First-principles data

Crystal, System, Theory, Remark, Result
CH3C(O)CHCCCH(a) → CH2C(O)CHCCCH(a) + H(a) on the Rh(100) facet, -, harmonic transition-state theory on optB88-vdW//rev-vdW-DF2, the same calculation in rev-vdW-DF2 missed its lab check on barriers, "log10 of the forward rate constant in s⁻¹ (200 °C) 8.4; log10 of the forward rate constant in s⁻¹ (300 °C) 9.1; log10 of the forward rate constant in s⁻¹ (400 °C) 9.6; log10 of the backward rate constant in s⁻¹ (300 °C, per site at unit coverages) 7.4"
a-HfO2/a-InGaZnO4 stack, "interstitial O (charge -2; 5.8 Å into the amorphous HfO2 from the interface; nearest its centre are O at 0.0 Å, Hf at 2.0 Å and Hf at 2.0 Å) in a stack", PBEsol on HSE06 geometries, atoms' shifts narrowly missed their lab check; one small model of the interface; includes a wider rearrangement of the stack; atoms move off their sites, "initial-state Hf 4f binding-energy shift caused by the defect (one atom 2.0 Å from the defect's centre, the lower in value of 2 sorts there) -0.45 eV; initial-state Hf 4f binding-energy shift caused by the defect (one atom 2.0 Å from the defect's centre, the higher in value of 2 sorts there) -0.31 eV; initial-state Hf 4f binding-energy shift caused by the defect (one atom 2.3 Å from the defect's centre) -0.27 eV; initial-state O 1s binding-energy shift caused by the defect (one atom 2.5 Å from the defect's centre, the 3rd highest in value of 3 sorts there) -0.43 eV; initial-state O 1s binding-energy shift caused by the defect (one atom 2.5 Å from the defect's centre, the 2nd highest in value of 3 sorts there) -0.33 eV; initial-state O 1s binding-energy shift caused by the defect (one atom 2.5 Å from the defect's centre, the highest in value of 3 sorts there) 0.06 eV"
dimerized Si(100)-(2×1) slab with one Si–NH2 and one Si–H bond per dimer (all Si–NH2 on the same side of the row), "band of the scissor of CH2 bonded to C and N (mixed with the antisymmetric deformation of CH3 bonded to C; 2 modes per cell) at the reacting site after the step N-H* + Hf(NEtMe)4 → N-Hf(NEtMe)3* + HNEtMe, A_cell = 1.2 nm²", rev-vdW-DF2, not checked against measurements; the product may have lower forms, "infrared intensity (per cell, field normal to the surface) 2.9 km/mol"
the reaction Zr(CH3)* → Zr(CH2)* + H* on Al-terminated D023-ZrAl3(110), -, harmonic transition-state theory on RPBE//rev-vdW-DF2, "the barrier may be too low, as DFT didn't follow the whole path", "log10 of the forward rate constant in s⁻¹ (200 °C) 0.2; log10 of the forward rate constant in s⁻¹ (300 °C) 2.1; log10 of the forward rate constant in s⁻¹ (400 °C) 3.4; log10 of the backward rate constant in s⁻¹ (300 °C, per site at unit coverages) 7.8"